Formula & Space group & Functional & Remark & Result \\
\hline
PdAu & R-3m & DFT (PBE) & doubtful: the average over energy may be far from the value at the Fermi level itself, and can even change the other way & near-Fermi-level density of states (DOS, window half-width ≈ 0.2 eV) 0.661 states/eV per atom \\
CrCuAs & P-62m & DFT (PBE) & not the ground state & volume 15 A^3/atom \\